When W$_{4}$As$_{3}$Te$_{2}$I$_{3}$ (Pm) (lattice fixed to that of W$_{4}$As$_{3}$Te$_{2}$Br$_{3}$) is calculated with PBE+D3(BJ), the DOS near E$_{F}$ (about ±0.4 eV) is 0.495 states/eV per atom.
We ran r²SCAN on MgZn2Te3 (Cm) (+3% uniaxial strain along [100]) and found that its maximum first-shell Mg–neighbour separation r$_{max}$ is 2.819 Å and its mean transverse normal strain is -0.912 %.
In experiments on SiC (F-43m), the band gap is 2.2 eV (β (cubic, diamond-type)). When 3C-silicon carbide is calculated with GW (G0W0 from PBE), the computed VBM–CBM gap is 2.14 eV.
When tungsten disulfide (P6$_{3}$/mmc) (uniaxially strained by -1% along [11-20]) is calculated with PBE+D3(BJ), the strain energy is 1.346 meV per atom and the uniaxial stress (tension positive) is -2.505 GPa.
When ordered NbAs$_{0.25}$P$_{0.75}$ (C2) (under biaxial strain of +2.25% in the (010) plane, other dimensions fixed) is calculated with r²SCAN (remark: doubtful), the DOS near E$_{F}$ (about ±0.2 eV) is 0.113 states/eV per atom.
We ran PET-OMAD-S (machine-learned potential) on Hf2Sn2S7Te (Cm) and found that its frequency of the lowest Γ-point optical mode (negative values denote imaginary frequencies) is 38.45 cm⁻¹.
We ran rigid-ion Morse (force field) on BaAl2TiO6 (P4/mmm) and found that its elastic tensor component C$_{11}$ is 176.1 GPa, its elastic tensor component C$_{12}$ is 243.9 GPa, its elastic tensor component C$_{13}$ is 128.3 GPa, its elastic tensor component C$_{33}$ is 298.8 GPa and its elastic tensor component C$_{44}$ is 6.36 GPa.
We ran PBE on a 2D slab of Sb$_{2}$Se$_{2}$Te (ΔL/L$_{0}$ = +2.25% along the in-plane direction orthogonal to a shortest lattice vector, other dimensions clamped) and found that its reciprocal of the direction-averaged inverse hole effective mass is 0.772 m_e, its strain energy is 2.750 meV per atom and its 2D uniaxial stress σ (positive in tension) is 1.337 N/m.
When PtSnS$_{4}$ (P2/m) (-2.25% biaxial strain parallel to (001)) is calculated with GW (G0W0 from PBE), the computed min. direct gap is 1.669 eV.
When AlTa$_{3}$C$_{2}$ MAX phase (+1.2% biaxial strain parallel to (0001)) is calculated with PBE, the DOS near E$_{F}$ (about ±0.4 eV) is 0.226 states/eV per atom.
Measurements on Si0.5Ge0.5 (alloy, amorphous) find an optical gap of 1.45 eV (film, hydrogenated a-Si,Ge:H, about 50 at.% Ge, glow discharge, Tauc plot). We ran GW (G0W0 from PBE) on ordered Si$_{0.5}$Ge$_{0.5}$ (Pmm2) (+1.5% biaxial strain parallel to (001)) and found that its computed VBM–CBM gap is 0.64 eV.
When chromium arsenate (I-4) (lattice fixed to that of AlAsO$_{4}$) is calculated with HSE03, the highest spin magnetic moment among all atomic sites is 2.371 μB.
We ran PBEsol on Hf$_{2}$SrPbO$_{6}$ (Fm-3m) and found that its cell volume per atom is 13.9 Å^3/atom.
When Y$_{2}$OTe$_{2}$ (P-6m2) is calculated with PBE, the mass density is 5.341 g/cm3, the nearest-neighbor distance averaged over all atoms is 2.735 Å, the length of lattice vector a is 4.005 Å, the c is 10.05 Å and the average distance from the O site to its 3 nearest neighbors is 2.312 Å.
When Ge3N4 (Fd-3m) is measured, the density is 6.57 g/cm³ (γ, spinel) and a = 8.213 Å (γ, spinel). We ran PBEsol on γ-Ge3N4 (Fd-3m) and found that its mass density is 6.528 g/cm3, its nearest-neighbor distance averaged over all atoms is 1.924 Å, its length of lattice vector a is 8.230 Å and its smallest separation between any germanium atom and another atom is 1.897 Å.
We ran PBE on GeHf$_{3}$O$_{8}$ (C2/m) and found that its average distance from the Hf site to its 6 nearest neighbors is 2.090 Å.